Computed values

Crystal & Case & Method & Remark & Result \\
\hline
pristine (111) facet of Ni & ordered monolayer of the carboxylic acid C3H6O2 (R-COOH → RCOO* + ½ H2, R = ethyl), 3.85 molecules per nm², 1 per cell & optB88-vdW on rev-vdW-DF2 geometries & not checked against measurements; noisy by about 0.05 eV & work function of the bare surface 5.39 eV \\
the reaction Ir(EtCp)(chd)* → Ir(cyclo[CH2CHCHCHCHCH])(EtCp)* + H* on Ir(211) precovered with 1.6 (EtCp) per nm² & 1.82 nm² cell, chd: 1,3-cyclohexadiene & harmonic transition-state theory on r2SCAN+rVV10//rev-vdW-DF2 & the same calculation in rev-vdW-DF2 missed its lab check on clean surfaces' barriers; an adsorbate's ring lies on the surface, and has nearly left its metal; may be too fast, as any rise to the separated fragments isn't counted & log10 k_fwd (s⁻¹) at 200 °C 10.4; log10 k_fwd (s⁻¹) at 300 °C 10.9; log10 k_fwd (s⁻¹) at 400 °C 11.2 \\
gaseous NbCl5(SMe2) & name: pentachloro(dimethyl sulfide)niobium & ωB97M-V//ωB97X-D3(BJ) & not checked against measurements; DFT may falsely share the charge between the ion's pieces & adiabatic ionisation potential (AIP) for forming the cation as weakly bound fragments 8.83 eV \\
interstitial molecular H2 in amorphous indium gallium oxide (In:Ga = 1:2) & - & DFT (r2SCAN) & a learned potential made the glass; not checked against measurements & σ of the lowest single-hop migration energy E_m of H2 over void-adjacent sites (q = 0) 0.49 eV \\